{"compound": "silicon diarsenide", "system": "neutral As vacancy (VAs) (site 3 of 4) in a sheet, periodic cell with 48 atoms", "method": "LDA", "valence band maximum below the vacuum level [eV]": 5.27}